Simulation summary

| formula | space group | system | method | remark | result |
|---|---|---|---|---|---|
| complex of Ga(C$_2$H$_5$)$_3$ with atomic bromine that precedes the gas-phase abstraction yielding Ga(C$_2$H$_4$)(C$_2$H$_5$)$_2$ and HBr | - | doublet state | ωB97M-V//ωB97X-D3(BJ) | not checked against measurements | enthalpy minus the summed enthalpies of the isolated reactants, all at 298 K -144.2 kJ/mol |
| alpha-Al$_2$O$_3$ | - | Ta$_\text{i}$ diffusion, path: the lowest for long-range travel along one line, charge +2 | r2SCAN | not checked against measurements | diffusion barrier 2.74 eV |
| amorphous multicomponent oxide with In, Ga and Zn cations in a mole ratio of 1:3:6 | - | O atom (bonded to 1 Ga and 3 Zn; 2.83 Å from the defect) at an O vacancy (charge +2; the missing O was bonded to 1 Ga and 2 Zn; nearest metals Zn at 2.3 Å, Zn at 2.4 Å, Ga at 2.5 Å, Zn at 2.9 Å and Ga at 3.0 Å) | r2SCAN | not checked against measurements; a learned potential made the glass; without the cell's charged background, about 0.2 eV higher per unit of positive charge; with the core hole its sign may differ | initial-state ΔBE(O 1s) vs. the O mean in the defect-free film 0.26 eV; initial-state ΔBE(O 1s) vs. the same atom without the defect 0.43 eV |
| HfZrO$_4$ | Pc | La$_\text{Zr}$-F$_\text{O}$ complex, polar orthorhombic phase, Hf and Zr in alternate (001) planes, charge +1, spin 1/2, on the O site with 2 Hf and 1 Zr at a mean 2.11 Å, about C1 symmetry, nucleus: Hf with 7 O at 2.02 to 2.27 Å, 4.02 Å from the atom with the most spin | DD-PBE0 on HSE06 geometries | a lower, rearranged state exists | net unpaired spin inside the atomic Voronoi polyhedron 0.008 electrons |
| vacancy-compensated Sr-doped Pca2₁ Hf$_{0.5}$Zr$_{0.5}$O$_2$, Sr on 3.12% of cation sites and vacancies on 1.56% of O sites | - | Zr$_{16}$Hf$_{15}$SrO$_{63}$ SQS (one configuration), (001) film strained biaxially by -2%, collective polarization reversal with role reversal of polar and spacer layers | r2SCAN+rVV10 | not checked against measurements | polarization switching barrier 66.2 meV per formula unit; end-point energy difference of the switching path (final minus initial) at fixed dopant arrangement 28.0 meV per formula unit; half the switched polarization along c 55.3 μC/cm² |
| product complex of the gas-phase ligand exchange Sc(N(CH3)2)3 + Al(CH3)3 → Sc(N(CH3)2)2(CH3) + Al(N(CH3)2)(CH3)2 | - | spin-zero state | ωB97X-D3(BJ) | - | molar entropy at 298 K and 1 bar referenced to the isolated reactants -206.2 J/(mol K); N···Al separation in the additional bonding contact between the reactants 1.96 Å; N-Al Mayer bond order (extra bond between the reactants) 0.57; Hirshfeld fragment charge (first reactant) 0.28 e |
| layered hexagonal (held flat) Al0.75Sc0.25N with Zn on 8.33% of the cation sites and Ti on 8.33% of the cation sites | - | stress-free, one quasi-random Al28Sc12Ti4Zn4N48 cell | r2SCAN | the same calculation in HSE06 missed its lab check | computed energy gap (counting any defect levels) 1.16 eV |
| amorphous Ga-Zn oxide (Ga:Zn = 2:1) | - | Ga atom (bonded to 4 O; 2.93 Å from the defect) at an O vacancy with one H 4.1 Å away (charge -1; as H on metal; the missing O was bonded to 2 Ga and 1 Zn; the metals nearest to the vacant site are Zn at 1.3 Å, Ga at 1.4 Å, Ga at 2.5 Å, Ga at 3.3 Å and Ga at 3.7 Å) | HSE06 on r2SCAN geometries | such values missed their lab check; a learned potential made the glass; metals trap two of the electrons; includes a lasting rearrangement of the glass | C_Q(⁷¹Ga) 18.0 MHz |
| InN | - | Rh$_\text{In}$ | HSE06 + a hydrogenic model with r2SCAN's band mass | an unsure finite-size correction; less sure for a partly filled d or f shell; this method missed its lab check | (2+/1+) double donor level above the valence band 0.66 eV; (2+/1+) double donor level below the conduction band 0.02 eV; (1+/0) donor level above the valence band 0.68 eV; (1+/0) donor level below the conduction band 0.00 eV |
| AlN(10-10), with one OH on each top Al and one H on each top N | - | Al atom (bonded to 3 Cl, and to O of the surface) of intact adsorbed AlCl3, coverage 1.08 per nm² | r2SCAN ΔSCF on r2SCAN+rVV10 geometries | its lab check passed, but had no case like this; the surface is metastable, as it has a lower form; a bond of the surface opens | Al 2p3/2 binding energy shift relative to the substrate peak 0.66 eV; ΔBE_initial(Al 2p3/2) vs. substrate peak -0.01 eV; final-state term of ΔE$_B$(Al 2p3/2) relative to the substrate peak 0.67 eV |
| gas-phase PtF$_6$···In(CH$_3$)$_3$ adduct formed prior to ligand exchange to Pt(CH$_3$)F$_5$ and In(CH$_3$)$_2$F | - | triplet state | PW6B95-D3(BJ)//ωB97X-D3(BJ) | not checked against measurements; strong spin-orbit coupling is left out | enthalpy minus the summed enthalpies of the isolated reactants, all at 298 K -399.1 kJ/mol |
| bare β-Si$_3$N$_4$ (10$\bar{1}$0) surface | - | Ga atom (in CH3Ga; bonded to C, and to 2 N of the surface) of reacted GaMe3 (split into CH3Ga (on N) and 2 × CH3 (on Si)), surface coverage 0.76 nm⁻² | PBEsol ΔSCF on r2SCAN+rVV10 geometries | not checked against measurements; other products may be lower | Ga 2p3/2 binding energy minus that of Ga bonded to 3 C in gaseous trimethylgallium 0.61 eV |
| clean TiN(100) | - | C atom (bonded to 2 H, N and C; C-N 1.45 Å, C-C 1.53 Å) of intact adsorbed Hf(NEtMe)4, surface coverage 0.56 nm⁻² | RPBE ΔSCF on r2SCAN+rVV10 geometries | its lab check passed, but had no case like this; the hole is probably overscreened in this small cell; a charge-transfer final state, so the main line may lie higher | binding energy of the C 1s photoemission line (zero at the Fermi level, calibrated using one measured line) 286.84 eV |
| NbB$_2$ | P6/mmm | vacancy-mediated vanadium diffusion, substitutional on the Nb site, paired with V_Nb | RPBE on r2SCAN geometries | not checked against measurements | impurity–vacancy binding energy (positive if attractive) -0.02 eV |
| H_O (one H on an O site) in amorphous In-Ga-Sn oxide with In:Ga:Sn = 1:1:1 | - | - | HSE06 | a learned potential made the glass; not checked against measurements; the RPA puts such levels lower in energy; some of its traps are shallow in r2SCAN, and may ionise in a larger cell; at some sites another trap is over 1 eV lower | site-to-site variation (standard deviation) of the +1/-1 defect level 0.24 eV; site-to-site standard deviation of the +1/-1 thermodynamic transition level, allowing any energy-lowering hop in each charge state 0.34 eV |
| (CH$_3$)$_3$CNH$_2$(ads) → (CH$_3$)$_3$CNH(ads) + H(ads) on Mo(110) at a Br precoverage of 5.3 nm⁻² | - | surface cell area 1.12 nm² | r2SCAN+rVV10//rev-vdW-DF2 | the same calculation in rev-vdW-DF2 missed its lab check on clean surfaces' barriers; the layer rearranges into a higher form than its reference, and a lower one may exist | reaction barrier measured from the adsorbed reactant 1.13 eV; TS energy shift, covered minus clean surface, gas-referenced 0.83 eV |
| hydroxylated m-HfO$_2$(001) at a bridging OH coverage of 7.6 nm⁻² | - | C atom (in C11H24N3Zr; bonded to H, 2 C and Zr) of reacted ZrCp(NMe2)3 (turned into C11H24N3Zr (with H from the slab, on Hf and O)), surface coverage 0.95 nm⁻² | r2SCAN+rVV10 | other products may be lower | length of the C–H bond 1.09 Å; length of the shortest carbon–carbon bond 1.44 Å; largest bond length d(C–C) 1.45 Å; length of the C–Zr bond 2.50 Å; Δz above the uppermost heavy atom of the adsorbate-free surface 1.5 Å |
| monoclinic ZrO$_2$ | - | V$_\text{O}$-Ga$_\text{Zr}$ complex, charge -2, spin 1/2, on the O site with 3 Zr at a mean 2.09 Å, about C1 symmetry, nucleus: Zr with 7 O at 2.04 to 2.27 Å, 3.46 Å from the atom with the most spin | PBEsol on HSE06 geometries | - | net unpaired spin inside the atomic Voronoi polyhedron 0.018 electrons |
| SiH$_2$I$_2$(ad) → SiH$_2$I(ad) + I(ad) on NiSi(111) (Ni/Si-terminated) with dmap precoverage 1.9 nm⁻² | - | 1.54 nm² cell, dmap: 1-dimethylamino-2-propoxide | harmonic transition-state theory on RPBE//rev-vdW-DF2 | the layer has a lower arrangement that the search missed; the reactant is unbound in this method, so this means little | log10(k$_1$/s⁻¹), forward step, T = 200 °C 9.2; log10(k$_1$/s⁻¹), forward step, T = 300 °C 9.7; log10(k$_1$/s⁻¹), forward step, T = 400 °C 10.1 |
| bare InP(110) | - | reaction N (adatom) + P (top layer) → N (top layer) + P (adatom) (incorporation of an adatom), 1.47 nm² surface cell | r2SCAN+rVV10 | not checked against measurements; includes a rearrangement of the surface | ΔE$_{inc}$ (negative if favourable) 0.32 eV |
| gas-phase ion-pair formation e⁻ + VCp(OH) → V(OH)⁺ + Cp⁻ + e⁻ | - | - | B2GP-PLYP-D3(BJ)//ωB97X-D3(BJ) | not checked against measurements | thermochemical threshold at 0 K 9.58 eV |
| protonolysis reaction Hf(CH$_3$O)(OH)$_3$(g) + H$_2$O(g) → Hf(OH)$_4$(g) + CH$_3$OH(g) | - | - | ωB97X-D3(BJ) | - | molar reaction entropy Δ$_r$S at T = 298 K and p = 1 bar 4.3 J/(mol K); ZPE correction to ΔH$_{rxn}$ 2.1 kJ/mol |
| bare zinc-blende ZnS(110) | - | surface Zn atom (bonded to 3 S, and to O of the adsorbate; 0.3 Å below the adsorbate-free surface's top heavy atom) beside intact adsorbed acetic acid, coverage 0.82 per nm² | r2SCAN ΔSCF on r2SCAN+rVV10 geometries | its lab check passed, but had no case like this | Zn 2p3/2 binding energy shift relative to the substrate peak -0.21 eV; ΔBE_initial(Zn 2p3/2) vs. substrate peak -0.60 eV; final-state term of ΔE$_B$(Zn 2p3/2) relative to the substrate peak 0.39 eV |
| β-Ga$_2$O$_3$ | C2/m | K$_\text{Ga}$, charge +1, spin 3/2, on the Ga site with 4 O at a mean 1.84 Å, about C1 symmetry, nucleus: O with 2 Ga at 1.98 to 1.99 Å and 1 K at 2.22 Å, with the most spin | PBEsol on HSE06 geometries | a lower, rearranged state exists | a$_{iso}$(¹⁷O) -9.97 MHz; ¹⁷O anisotropic HFCC A$_{aniso}$ (A∥ = A$_{iso}$ + 2A_aniso) -34.5 MHz; ¹⁷O nuclear quadrupole coupling e²Qq/h -9.12 MHz; net unpaired spin inside the atomic Voronoi polyhedron 0.679 electrons |
| 3C-SiC | F$\bar{4}$3m | H$_\text{i}$-P$_\text{Si}$ complex, 3C structure, 0 charge state, C3v site symmetry | PBEsol at r2SCAN's lattice | the defect has a further local mode, which wasn't calculated | P-H bond distance at the defect site 1.759 Å |
| a shorted capacitor of wurtzite Al0.67Sc0.33N (0001) between Ru(0001) electrodes | - | 8 cation planes thick, ordered alloy with zigzag chains of the rarer cation, hcp Ru strained to fit the film, abrupt single-domain model, with 1 N added for each outermost cation at its top interface | r2SCAN+rVV10 | not checked against measurements | difference in average electron barrier height of the two interfaces (polarization up minus down) -0.28 eV; [E(P↑) − E(P↓)]/A -2.74 J/m2; bias V$_{TE}$ on the top electrode for degenerate ±P states (linear approximation) 1.31 V |
| Nb in place of one Co atom in the top plane of the ferromagnetic Co(0001) surface | - | - | r2SCAN+rVV10 on rescaled rev-vdW-DF2 geometries | the same calculation in rev-vdW-DF2 missed its lab check on pure metals | E$_{sub}$ (Nb from Nb(s), Co to FM Co(s)) 0.55 eV; energy of the impurity at this site relative to the same kind of site 4.0 Å deep (negative means more stable here) -0.14 eV |
| W_Al at the Σ11 (113)[1$\bar{1}$0] symmetric tilt boundary in L1_2-ordered Al$_3$Sc | - | most compressed Al substitutional site, solute coverage 1/1.11 nm⁻² | r2SCAN | not checked against measurements | bulk-to-segregation-site energy difference for the solute, substitutional in bulk Al$_3$Sc as reference (negative = exothermic segregation) 0.15 eV |
| O-deficient orthorhombic Pca2_1 Hf$_{0.75}$Zr$_{0.25}$O$_2$ with uncompensated vacancies on 6.25% of the O sites | - | at zero stress, one Hf$_{24}$Zr$_8$O$_{60}$ SQS realization, spatially uniform switching, roles of polar and spacer layers exchanged | r2SCAN+rVV10 | not checked against measurements; an electronic state is unsure | half the switched polarization along c 55.4 μC/cm² |
| GaN | - | Li$_\text{Ga}$-F$_\text{N}$ complex, charge +1, spin 1/2, about Cs symmetry, nucleus: N with 4 Ga at 1.94 to 1.95 Å, 3.0 Å from the atom with the most spin | PBEsol on HSE06 geometries | - | isotropic part of the nitrogen-14 hyperfine tensor 2.10 MHz; axial part b of the ¹⁴N hyperfine interaction (A∥ = a$_{iso}$ + 2b) 2.85 MHz; ¹⁴N nuclear quadrupole coupling constant 0.36 MHz; net unpaired spin inside the atomic Voronoi polyhedron 0.053 electrons |
| InN (P63mc) with Sn on 6.25% of the In sites (2.0×10²¹ cm⁻³) | - | periodic array of neutral dopants, at the undoped r2SCAN lattice, no spin-orbit coupling | LAK on r2SCAN geometries | the same calculation in HSE06 missed its lab check | conductivity effective mass along c (pristine host, rigid-band model, same electron density) 0.532 mₑ; in-plane (⊥ c) electron optical mass for the rigid-band host at equal carrier concentration 0.569 mₑ |
| tetragonal P42/nmc HfO$_2$ co-doped with Al on 6.25% of cation sites and H on 3.12% of anion sites | - | fully relaxed, single Hf$_{30}$Al$_2$O$_{62}$H$_2$ SQS | r2SCAN | not checked against measurements; the tetragonal cell is distorted, and is tetragonal only on average; the cell is held, and may deform if free | ⟨ε$_∞$⟩ 4.62 |